{"formula": "surface reaction H2O_ads → OH_ads + H_ads on Mo(110) with 10.7 × 10¹⁴ cm⁻² of preadsorbed O", "case": "in-plane cell area 1.12 nm²", "xc": "r²SCAN+rVV10//rev-vdW-DF2", "remark": "not checked against measurements; the layer rearranges into a lower form than its reference; the layer has a lower arrangement that the search missed", "reaction energy with each species adsorbed separately [eV]": -1.07}